First-principles data

1. Si3≡Si• dangling bond near the HfSiO4/Si(001) interface, 0.5 Å into the Si from interface 2, the lower (001) face of Si against HfSiO4, total charge 0, reaction: Si-H → H in one of that atom's back bonds: HISS + transition-state theory with a kT/h prefactor (remark: one path at one site in one model; the same calculation in HSE06 missed its lab check) log10(kf/s⁻¹) with zero-point energy correction at 125 °C -9.6, log10(kf/s⁻¹) with zero-point energy correction at 400 °C -0.2, log10 of the ZPE-corrected reverse rate constant in s⁻¹ at 125 °C 10.5, log10 of the ZPE-corrected reverse rate constant in s⁻¹ at 400 °C 11.7
2. V_O defect in the interface region of SiO2 on Si(001), 0.1 Å into the Si from interface 1, total charge 0, reaction: Si-Si + HCl → Si-Cl + H-Si: r2SCAN + transition-state theory with a kT/h prefactor (remark: one path at one site in one model; not checked against measurements) log10(kf/s⁻¹) with zero-point energy correction at 125 °C 0.2, log10(kf/s⁻¹) with zero-point energy correction at 400 °C 5.6, log10 of the ZPE-corrected reverse rate constant in s⁻¹ at 125 °C 4.4, log10 of the ZPE-corrected reverse rate constant in s⁻¹ at 400 °C 8.1
3. a regular Si-N bond near the interface of nitrided SiO2 on the polar faces of 4H-SiC, 1.6 Å into the amorphous SiO2 from interface 1, the Si face, (0001), of 4H-SiC against nitrided SiO2, total charge 0, reaction: Si-N + H2O → Si-OH + H-N: r2SCAN+rVV10 + transition-state theory with a kT/h prefactor (remark: one path at one site in one model; may include a change elsewhere in the stack; not checked against measurements) log10(kf/s⁻¹) with zero-point energy correction at 125 °C -2.2, log10(kf/s⁻¹) with zero-point energy correction at 400 °C 4.2, log10 of the ZPE-corrected reverse rate constant in s⁻¹ at 125 °C 2.5, log10 of the ZPE-corrected reverse rate constant in s⁻¹ at 400 °C 7.0
4. host O atom near the a-Al2O3/SnO(001) interface, 2.7 Å into the amorphous Al2O3 from interface 1, total charge +1, reaction: O-H → H on another O, sought towards the channel's middle: HISS + transition-state theory with a kT/h prefactor (remark: one path at one site in one model; not checked against measurements) log10(kf/s⁻¹) with zero-point energy correction at 125 °C 3.8, log10(kf/s⁻¹) with zero-point energy correction at 400 °C 7.7, log10 of the ZPE-corrected reverse rate constant in s⁻¹ at 125 °C -15.2, log10 of the ZPE-corrected reverse rate constant in s⁻¹ at 400 °C -3.5
5. a Ge dangling bond (backed by three O) near the interface of GeO2 on Ge(001), 3.7 Å into the amorphous GeO2 from interface 2, total charge 0, reaction: Ge-Cl + H2O → Ge-OH + HCl: r2SCAN+rVV10 + transition-state theory with a kT/h prefactor (remark: one path at one site in one model; an end point may not be fully relaxed; not checked against measurements) log10(kf/s⁻¹) with zero-point energy correction at 125 °C 6.3, log10(kf/s⁻¹) with zero-point energy correction at 400 °C 9.2, log10 of the ZPE-corrected reverse rate constant in s⁻¹ at 125 °C 1.9, log10 of the ZPE-corrected reverse rate constant in s⁻¹ at 400 °C 6.6
6. Ga dangling bond with two As and one O back-bond near the Al2O3/cation-terminated In0.5Ga0.5As(001) interface, 0.5 Å into the In0.5Ga0.5As from interface 2, the lower cation-terminated (001) face of In0.5Ga0.5As against Al2O3, total charge 0, reaction: Ga-H → bare Ga + H on a nearby anion: RPBE + transition-state theory with a kT/h prefactor (remark: one path at one site in one model; not checked against measurements) log10(kf/s⁻¹) with zero-point energy correction at 125 °C 2.6, log10(kf/s⁻¹) with zero-point energy correction at 400 °C 7.0
7. O-vacancy defect near the interface of an amorphous Hf0.5Zr0.5O2 film on amorphous SiO2, 1.9 Å into the amorphous Hf0.5Zr0.5O2 from interface 1, total charge +1, reaction: H in the O vacancy → the vacancy + H on a nearby anion: r2SCAN + transition-state theory with a kT/h prefactor (remark: one path at one site in one model; not checked against measurements) log10(kf/s⁻¹) with zero-point energy correction at 125 °C -22.1, log10(kf/s⁻¹) with zero-point energy correction at 400 °C -7.6
8. V_O near the interface of orthorhombic HfO2 with its (100) face on amorphous SiO2, 1.8 Å into the orthorhombic HfO2 from interface 1, total charge +1, reaction: H in the O vacancy → the vacancy + H on a nearby anion: r2SCAN + transition-state theory with a kT/h prefactor (remark: one path at one site in one model; not checked against measurements) log10(kf/s⁻¹) with zero-point energy correction at 125 °C -27.2, log10(kf/s⁻¹) with zero-point energy correction at 400 °C -10.6
9. a Ge dangling bond (backed by two Si and one Ge) near the interface of SiO2 on relaxed Si0.5Ge0.5(001), 1.4 Å into the Si0.5Ge0.5 from interface 1, total charge 0, reaction: Ge• + HF → Ge-F + H: RPBE + transition-state theory with a kT/h prefactor (remark: one path at one site in one model; the released atom ends up bonded, not free; not checked against measurements) log10(kf/s⁻¹) with zero-point energy correction at 125 °C -3.9, log10(kf/s⁻¹) with zero-point energy correction at 400 °C 3.2, log10 of the ZPE-corrected reverse rate constant in s⁻¹ at 125 °C 2.5, log10 of the ZPE-corrected reverse rate constant in s⁻¹ at 400 °C 7.0
10. an O dangling bond (backed by two Hf) near the interface of amorphous HfO2 on monolayer WS2, 1.2 Å into the amorphous HfO2 from interface 1, total charge 0, reaction: O-H + H′2 → O-H′ + HH′: RPBE + transition-state theory with a kT/h prefactor (remark: one path at one site in one model; not checked against measurements) log10(kf/s⁻¹) with zero-point energy correction at 125 °C -3.0, log10(kf/s⁻¹) with zero-point energy correction at 400 °C 3.8, log10 of the ZPE-corrected reverse rate constant in s⁻¹ at 125 °C -3.0, log10 of the ZPE-corrected reverse rate constant in s⁻¹ at 400 °C 3.8
11. Si dangling bond bonded to two Si atoms and one Ge atom near the SiO2/strained Si0.75Ge0.25(110) interface, Si0.75Ge0.25 at the in-plane lattice constant of Si, 0.8 Å into the Si0.75Ge0.25 from interface 2, total charge +1, reaction: Si-H + H on an anion → bare Si + H2: r2SCAN + transition-state theory with a kT/h prefactor (remark: one path at one site in one model; the H2 is bound to the site; the reactants have a lower arrangement; the same calculation in HSE06 missed its lab check) log10(kf/s⁻¹) with zero-point energy correction at 125 °C 9.2, log10(kf/s⁻¹) with zero-point energy correction at 400 °C 10.9
12. Si dangling bond back-bonded to two Si and one O near the HfO2/Si(001) interface, 0.4 Å into the Si from interface 1, the upper (001) face of Si against HfO2, total charge 0, reaction: Si-H + H′2 → Si-H′ + HH′: HISS + transition-state theory with a kT/h prefactor (remark: one path at one site in one model; the same calculation in HSE06 missed its lab check) log10(kf/s⁻¹) with zero-point energy correction at 125 °C -15.0, log10(kf/s⁻¹) with zero-point energy correction at 400 °C -3.4